DFT results

DFT-r2SCAN predicts that Cu2CdSnSe2S2 (Fmm2) has a band gap Eg neglecting spin-orbit coupling (r2SCAN) of 0.19 eV.

DFT-r2SCAN gives silver tetrachloroaluminate (AgAlCl4) (I-4) a band gap Eg neglecting spin-orbit coupling (r2SCAN) of 4.17 eV.

DFT-r2SCAN gives Ta4S9Br8 (I4mm) a band gap Eg neglecting spin-orbit coupling (r2SCAN) of 1.36 eV.

DFT-r2SCAN gives InYTl2Br6 (R3) a band gap Eg neglecting spin-orbit coupling (r2SCAN) of 2.91 eV.

DFT-r2SCAN gives OsNa3N3 (Cmcm) a band gap Eg neglecting spin-orbit coupling (r2SCAN) of 2.26 eV.

DFT-r2SCAN gives Ca4Sb2S (I-42d) a band gap Eg neglecting spin-orbit coupling (r2SCAN) of 1.50 eV.

DFT-r2SCAN gives palladium difluoride (PdF2) (Pbca) a band gap Eg neglecting spin-orbit coupling (r2SCAN) of 0.96 eV.

DFT-r2SCAN gives NpLaSrO6 (P-31c) a band gap Eg neglecting spin-orbit coupling (r2SCAN) of 1.34 eV.

DFT-r2SCAN gives KSbBrF3 (P-1) a band gap Eg neglecting spin-orbit coupling (r2SCAN) of 4.13 eV.

DFT-r2SCAN predicts that RhAgS2 (R3m) has a band gap Eg neglecting spin-orbit coupling (r2SCAN) of 0.81 eV.

DFT-r2SCAN predicts that Rb2Ce2S5 (Cmce) has a band gap Eg neglecting spin-orbit coupling (r2SCAN) of 0.72 eV.

DFT-r2SCAN predicts that BaCs6Br8 (R-3) has a band gap Eg neglecting spin-orbit coupling (r2SCAN) of 4.85 eV.

DFT-r2SCAN gives CeNa2Cs2S4 (C2/m) a band gap Eg neglecting spin-orbit coupling (r2SCAN) of 1.22 eV.

DFT-r2SCAN gives SrRaP6 (Cm) a band gap Eg neglecting spin-orbit coupling (r2SCAN) of 0.24 eV.

DFT-r2SCAN predicts that C18H28FeN14O2Se2 (P-1) has a band gap Eg neglecting spin-orbit coupling (r2SCAN) of 2.69 eV.

DFT-r2SCAN predicts that CsSbP2O8 (R-3) has a band gap Eg neglecting spin-orbit coupling (r2SCAN) of 4.10 eV.

DFT-r2SCAN predicts that CuP2Se (Pbca) has a band gap Eg neglecting spin-orbit coupling (r2SCAN) of 0.88 eV.

DFT-r2SCAN gives MoZnTeO6 (P2_12_12) a band gap Eg neglecting spin-orbit coupling (r2SCAN) of 3.27 eV.

DFT-r2SCAN predicts that InGeTaS5 (P-1) has a band gap Eg neglecting spin-orbit coupling (r2SCAN) of 0.44 eV.

DFT-r2SCAN predicts that La2B4O9 (P-1) has a band gap Eg neglecting spin-orbit coupling (r2SCAN) of 5.29 eV.

DFT-r2SCAN gives Ca2PO4Br (Pbcm) a band gap Eg neglecting spin-orbit coupling (r2SCAN) of 5.24 eV.

DFT-r2SCAN gives Ca3BrCl5 (Cmmm) a band gap Eg neglecting spin-orbit coupling (r2SCAN) of 5.55 eV.

DFT-r2SCAN gives Ba6O5Se (C2/m) a band gap Eg neglecting spin-orbit coupling (r2SCAN) of 2.49 eV.

DFT-r2SCAN predicts that GaLiRb2Cl6 (P-3m1) has a band gap Eg neglecting spin-orbit coupling (r2SCAN) of 3.86 eV.